Compound & Space group & Case & Functional & Result \\
\hline
Ga$_{2}$NP & R3m & +3% biaxial strain in the (0001) plane, other dimensions held & hybrid DFT (HSE06) & calculated energy gap 0.00 eV \\
cobalt monosilicide & Pnma & - & DFT (r2SCAN) & lowest ω$_{opt}$(Γ) (< 0 if imaginary) 153.1 cm-1 \\
HfZrNb$_{2}$Si$_{2}$ & I4mm & - & DFT (PBEsol) & formation energy per atom -0.77 eV per atom \\
TiW$_{2}$Ga & P4/mmm & - & hybrid DFT (HSE06) & calculated energy gap 0.00 eV \\
Cs$_{3}$F$_{2}$Br & P$\bar{3}$m1 & -4.5% biaxial strain in the (10-10) plane & HSE06+BSE & binding energy of the lowest zero-momentum exciton 0.792 eV; optical gap (lowest bright exciton) 4.780 eV; refractive index at λ = 589 nm from the Bethe–Salpeter equation 1.720 \\
Cd4MgSeTe4 & R3m & - & hybrid DFT (HSE06) & formation energy per atom -0.71 eV per atom \\
HfW$_{2}$VC$_{4}$ & P4/mmm & - & PET-MAD-S 1.6 (machine-learned potential) & stiffness matrix element C44 99.78 GPa; Voigt-Reuss-Hill Poisson ratio ν$_{VRH}$ 0.289; polycrystalline P-wave velocity 6.149 km s⁻¹; transverse acoustic velocity v$_{T}$ in polycrystalline form 3.349 km s⁻¹; Debye temperature from elastic wave velocities 508.7 K \\
CaCdGe & P4/nmm & on the lattice of CaMgGe & DFT (PBEsol) & DOS within ~0.2 eV of E$_{F}$ 0.218 states/eV per atom \\